First-principles data

According to DFT (r2SCAN), ZnK4Sb2 (space group R-3m) has a mean atomic volume of 42.8 A^3/atom. At the DFT (LDA) level, LaKO2 (space group P63/mmc) shows an E_f of -2.97 eV/atom.